DFT results

Task: estimate the transition-state theory on optB88-vdW//r2SCAN+rVV10 (no better than guessing on published processes) result for the initial uptake of methylsilane with no inhibitor on bare Si0.5Ge0.5(100), with buckled dimers (p(2×2)) versus amorphous SiO2 with 4.1 OH per nm² (precursor at 10 Pa) (remark: r2SCAN+rVV10 missed its lab check on sticking probabilities; first steps on ideal surfaces, not a film's selectivity; one patch of a glass that a learned potential made; the slab has a lower form; this approach missed its lab check on selectivity).
Answer: log10 of the uptake rate on bare SiGe over that on SiO2 (400 °C) 6.5